First-principles data

- monoclinic Mg₂Cd₄Se₃Te₃ (Cm, #8), neutral selenium vacancy (site 2 of 3), 36 atoms per supercell, pure elements as reference: PET-OMAD-S (machine-learned potential) defect formation energy 3.0 eV
- Ga6As5Sb (P3m1), neutral Ga vacancy (site 2 of 6), 36-atom cell: DFT (LDA) (remark: doubtful: the moment doesn't fit the electron count, so bands are partly filled on this k-mesh) total magnetization of the cell 0.533 Bohr magnetons, largest atomic spin magnetic moment 0.116 Bohr magnetons
- (101)-oriented tetragonal FeIn₂Se₄ surface (I4̄2m, #121), 5.1-Å-thick slab: DFT-r2SCAN valence band maximum below the vacuum level 5.2 eV
- (110)-oriented tetragonal Pd₂InAl surface (P4/mmm, #123), 17.3-Å-thick slab: PET-OMat-S (machine-learned potential) specific surface energy 0.9 J m⁻²